GaAlSi2As2 (P3m1)
functional: r2SCAN
volumetric mass density: 3.82 g/cc
energy above the convex hull of competing phases: 48 meV/atom
cohesive energy: 3.90 eV/atom

Cu2MgHfO4 (Pnnm), temperature: 300
functional: Boltzmann equation in r²SCAN+U
directionally averaged κ_L at 300 K (BTE, r2SCAN+U): 7.22 W m-1 K-1
lowest directional κ_L at 300 K (r²SCAN+U): 6.10 W m-1 K-1
ratio of κ_ph along the most conductive direction to that along the least conductive (300 K, Boltzmann equation, r²SCAN+U): 1.48
r2SCAN+U BTE mode-averaged phonon linewidth normalized by frequency at 300 K: 2.07 %
κ_C/(κ_P + κ_C) at T = 300 K (r2SCAN+U phonon BTE): 3.91 %